[DFT-LDA] YAg2Al(110) slab (#225), 11.9 Å film: work function = 3.41 eV
[r2SCAN+D4] In5AlNP5 (#8), neutral vacancy on the indium sublattice (V_In) (site 1 of 5), 24-atom cell (remark: doubtful: the moment doesn't fit the electron count, so bands are partly filled on this k-mesh): net spin moment of the cell = 2.444 μB, largest spin moment on one atom = 0.678 μB
[WC] WC-type molybdenum mononitride, substitutional zinc on the molybdenum site (Zn_Mo), 12.5% Zn: density of states within about 0.4 eV of the Fermi level = 0.442 states/eV per atom
[MEAM (force field)] Ag9Cu(101) slab (#83), 6.8 Å film: surface energy = 1.00 J/m²
[r2SCAN meta-GGA] CaTlBr3, Na substituting for Ca in a sheet, 1 in 6: substitution energy = 3.93 eV
[HISS] Pd7SnP2(110) slab (#69), 7.9 Å film: work function = 4.68 eV
[r2SCAN meta-GGA] Sc3Ga (#221): density of states within about 0.2 eV of the Fermi level = 1.669 states/eV per atom, mean Fermi velocity = 2.003 10⁵ m/s
[r2SCANh] Cs2MoCl4Br2 (#139) (remark: doubtful): calculated widest gap near the Fermi level = 1.111 eV
[HSE06 hybrid DFT] Ti3Al (I4/mmm), neutral Al vacancy, 36-atom cell, Ti-rich (remark: doubtful: it includes the strain energy of another functional's geometry): defect formation energy = 2.71 eV
[PET-OMAD-S (machine-learned potential)] L12 titanium trialuminide(111) slab, 11.4 Å film: surface energy = 1.17 J/m²
[r2SCAN meta-GGA] PdAu3Al (#12), neutral antisite palladium on the gold sublattice (Pd_Au) (next to 4 Al, 8 Au and 1 Pd), 30-atom cell: density of states within about 0.4 eV of the Fermi level = 0.292 states/eV per atom
[HSE06 hybrid DFT] TlMnAsI6 (#149): calculated widest gap near the Fermi level = 2.521 eV, calculated gap between filled and empty levels = 2.521 eV, largest spin moment on one atom = 4.692 μB
[r2SCAN meta-GGA] Ti2CoPdGe2 (#38), substitutional iridium on the cobalt site (Ir_Co) (next to 4 Ge, 2 Pd and 6 Ti), 1 in 6: substitution energy = -0.63 eV
[DFT (PBEsol)] Ag5Se2S (Imm2): lattice constant a = 4.378 Å, lattice constant b = 12.39 Å, lattice constant c = 6.105 Å, density = 7.312 g/cm³, mean distance to the nearest neighbour = 2.583 Å, shortest distance between two atoms = 2.463 Å
[r2SCAN meta-GGA] TiSi2-type titanium digermanide(010) slab, 8.5 Å film: mean distance to the nearest neighbour = 2.587 Å, distance between the film's outermost nuclei = 7.552 Å, shortest distance between two atoms = 2.548 Å
[DFT-LDA] Y3ScO6 (#36), neutral vacancy on the scandium sublattice (V_Sc), 40-atom cell: calculated widest gap near the Fermi level = 3.683 eV, calculated gap between filled and empty levels = 0.021 eV
[AM05] In2Ga2STe3 (#160), neutral vacancy on the tellurium sublattice (V_Te) (next to 6 In), 32-atom cell, from the pure elements (remark: doubtful: it includes the strain energy of another functional's geometry): defect formation energy = 1.36 eV
[r2SCAN+D3(BJ)-ATM] Cu4In (C2/c), Mg substituting for In, 1 in 6: density of states within about 0.4 eV of the Fermi level = 0.283 states/eV per atom
[r2SCAN meta-GGA] Sn3Ge8Si (#156), substitutional phosphorus on the germanium site (P_Ge) (site 4 of 8), 1 in 24: lattice constant a = 4.152 Å, lattice constant c = 20.48 Å, mean distance from the doped site to its 4 nearest neighbours = 2.540 Å, change in volume per atom = -0.156 %
[HSE06 hybrid DFT] Ta2MoGe2Si4 (#5), neutral vacancy on the silicon sublattice (V_Si) (next to 2 Ge, 3 Mo, 3 Si and 2 Ta), 27-atom cell: density of states within about 0.4 eV of the Fermi level = 0.256 states/eV per atom
[r2SCAN+SOC] Ti3Ir2In3 (P-62m), Nb substituting for Ti, 1 in 9: density of states within about 0.4 eV of the Fermi level = 0.476 states/eV per atom
[HSE06 hybrid DFT] Pb5S2I6 (#12), freestanding sheet, 2 layers: ionization potential = 6.30 eV
[r2SCAN meta-GGA] La8Ir3Te4Se (#166), neutral vacancy on the lanthanum sublattice (V_La) (next to 3 Ir and 3 Te), 32-atom cell: mean outward shift of the defect site's first shell of neighbours = -0.144 Å, largest shift of a host atom = 0.179 Å
[r2SCAN meta-GGA] MgZnTe2 (I-42d): calculated band gap = 2.42 eV
[DFT (PBEsol)] SrMnNiGe2 (I-4m2), neutral Ni vacancy, 25-atom cell, from the pure elements: defect formation energy = 1.44 eV
[rMS-RPBEl] Hg2SiS4(101) slab (#121), 15.1 Å film (remark: doubtful: it includes the strain energy of another functional's geometry): surface energy = 0.00 J/m²
[r2SCAN meta-GGA] La4RhGa3 (#25): density of states within about 0.4 eV of the Fermi level = 0.883 states/eV per atom
[AM05] tin disulfide (#141), substitutional iridium on the tin site (Ir_Sn), 1 in 8: calculated widest gap near the Fermi level = 1.097 eV, calculated gap between filled and empty levels = 0.000 eV [measured: undoped SnS2 (CdI2 type, P-3m1): band gap 2.22 eV (single crystal, 300 K, indirect, allowed transitions, optical absorption)]
[HSE06 hybrid DFT] In7GaSe8, neutral In vacancy (site 1 of 3) in a sheet, 32-atom cell (remark: doubtful): work function = 5.55 eV
[PET-OMat-S (machine-learned potential)] Pb4Sn4Se3Te5 (#8): energy of formation = -0.40 eV per atom
[DFT (PBEsol)] PtPd12In3 (#123), neutral vacancy on the palladium sublattice (V_Pd) (site 5 of 5), 32-atom cell, from the pure elements: defect formation energy = 1.22 eV
[r2SCAN meta-GGA] K2NH5 (#8): bulk modulus = 12 GPa